Calculated properties

PBE run on hexagonal perovskite RbNiCl3, V_Cl⁰, 30-atom cell, chemical potentials of the pure elements finished: defect formation energy = 1.8 eV
LDA run on α-Al2O3 (R-3c), neutral Al vacancy, 40-atom cell, O-rich (remark: doubtful: it includes the strain energy of another functional's geometry) finished: defect formation energy = 4.0 eV
PBEsol run on RuNiAl3 (I4mm), Ru_Ni⁰, 25-atom cell, chemical potentials of the pure elements finished: defect formation energy = -0.2 eV
PBE+rVV10L run on GeSi5 (P-1), neutral Si vacancy (site 5 of 5), 24-atom cell, Si-rich (remark: doubtful: it includes the strain energy of another functional's geometry) finished: defect formation energy = 2.9 eV
PBE run on ZrAl3 (C2/m), neutral B interstitial, 32-atom cell, Al-rich finished: defect formation energy = 1.5 eV
LAK run on Hf4Co7Ge6 (Im-3m), V_Co⁰ (4-fold site), 34-atom cell, chemical potentials of the pure elements (remark: doubtful: it includes the strain energy of another functional's geometry) finished: defect formation energy = 1.2 eV
PET-OMAD-S (machine-learned potential) run on BaAg2Se2 (I4/mmm), neutral Ag vacancy, 25-atom cell, from the pure elements finished: defect formation energy = 0.3 eV
PBE run on MoTi (Pm-3m), Ti_Mo⁰, supercell of 32 atoms, under molybdenum-rich conditions (remark: doubtful: it includes the strain energy of another functional's geometry) finished: defect formation energy = 0.1 eV
PET-OMat-S (machine-learned potential) run on ZrTiCSe (R3m), Ti_Zr⁰, 28-atom cell, chemical potentials of the pure elements finished: defect formation energy = 0.4 eV
LDA run on Cu (Fm-3m), V_Cu⁰, 27-atom cell, chemical potentials of the pure elements finished: defect formation energy = 1.3 eV [observed: Cu (fcc, Fm-3m): vacancy formation energy = 1.28 eV]
WC run on HfZrTiGeO8 (I-4), neutral Li interstitial, 24-atom cell, from the pure elements (remark: doubtful: it includes the strain energy of another functional's geometry) finished: defect formation energy = 0.6 eV
optB88-vdW run on nevskite (BiSe), V_Se⁰ (site 3 of 3), supercell of 36 atoms, under bismuth-rich conditions (remark: doubtful: it includes the strain energy of another functional's geometry) finished: defect formation energy = 0.9 eV
PBE+D4 run on CsCaH3 (R-3m), O_i⁰, biaxial ε∥ = -1%, (111) plane in the ordered lattice's basis, cell size 45 atoms, μi at pure-element values (remark: doubtful: it includes the strain energy of another functional's geometry) finished: defect formation energy = -3.5 eV
MACE-MPA-0 (machine-learned potential) run on Ga5AlP3As3 (Pm), V_P⁰ (site 1 of 3), 24-atom cell, chemical potentials of the pure elements finished: defect formation energy = 3.0 eV
r2SCAN run on Si3C (P3m1), V_Si⁰ (site 8 of 9), supercell of 36 atoms, under carbon-rich conditions finished: defect formation energy = 0.2 eV
r2SCAN run on H5As3O10 (P-1), V_O⁰ (site 2 of 5), 36-atom cell, chemical potentials of the pure elements (remark: doubtful: it includes the strain energy of another functional's geometry) finished: defect formation energy = 2.8 eV
PBEsol run on CaSbAsO6 (P312), V_O⁰, 27-atom cell, chemical potentials of the pure elements finished: defect formation energy = 3.6 eV
MACE-MPA-0 (machine-learned potential) run on Sb3GaSe4Te2, V_Sb⁰ (site 1 of 3) in a sheet, 20-atom cell, chemical potentials of the pure elements finished: defect formation energy = 1.5 eV
PBE run on fluorite CaF2, V_Ca⁰, supercell of 24 atoms, under calcium-rich conditions finished: defect formation energy = 13.6 eV
PET-MAD-S 1.6 (machine-learned potential) run on ThGaSi (I-4m2), neutral Th vacancy (next to 4 Ga and 8 Si), 30-atom cell, from the pure elements finished: defect formation energy = 3.3 eV
PBE+D3(BJ) run on HfZrSe2Te2 (P3m1), H_i⁰, 24-atom cell, chemical potentials of the pure elements finished: defect formation energy = 0.6 eV
PET-OMAD-S (machine-learned potential) run on HfNbCN (R3m), C_N⁰, 28-atom cell, chemical potentials of the pure elements finished: defect formation energy = 1.6 eV
PBEsol run on Zr2CSn MAX phase, V_C⁰, 32-atom cell, chemical potentials of the pure elements finished: defect formation energy = 3.1 eV
PBEsol run on W3Re (Pm-3n), V_Re⁰, supercell of 32 atoms, under rhenium-rich conditions finished: defect formation energy = 4.0 eV
PBEsol run on CdZn3O4 (P3m1), V_O⁰ (site 2 of 4), 32-atom cell, chemical potentials of the pure elements finished: defect formation energy = 3.9 eV
MACE-MPA-0 (machine-learned potential) run on Sr5Al9 (R-3m), neutral Sr vacancy (18-fold site), 28-atom cell, Sr-rich finished: defect formation energy = 1.7 eV
PBE run on W2Mo2SeS7 (Cm), V_S⁰ (site 4 of 7), 24-atom cell, chemical potentials of the pure elements (remark: doubtful: it includes the strain energy of another functional's geometry) finished: defect formation energy = 3.1 eV
LDA run on As2Sb2SeTe5 (Cm), V_Te⁰ (site 3 of 5), 30-atom cell, chemical potentials of the pure elements finished: defect formation energy = 1.6 eV
PBE run on Ga2NP (P3m1), V_P⁰ (site 2 of 3), 36-atom cell, chemical potentials of the pure elements finished: defect formation energy = 1.5 eV
PBE+D3(BJ) run on α-Ge3N4, V_N⁰ (site 4 of 4), supercell of 28 atoms, under nitrogen-rich conditions (remark: doubtful: it includes the strain energy of another functional's geometry) finished: defect formation energy = 2.6 eV
r2SCAN+rVV10 run on Sc3Ga2AlN6 (Cm), neutral Ga vacancy (site 2 of 2), 36-atom cell, from the pure elements (remark: doubtful: it includes the strain energy of another functional's geometry) finished: defect formation energy = 6.8 eV
LDA run on SiSn (Imm2), Si_Sn⁰ (site 3 of 3), supercell of 30 atoms, under tin-rich conditions finished: defect formation energy = -0.3 eV